DFT results

We ran DFT-PBE on a neutral Pt-on-Se antisite in PtSeTe (P3m1) (27-atom cell) and found that its density of states within about 0.4 eV of the Fermi level is 0.297 states/eV per atom. We ran DFT-PBE on rhombohedral MnBi2Se2Te2 (R-3m) and found that its magnetic moment is 0.7 μB per atom.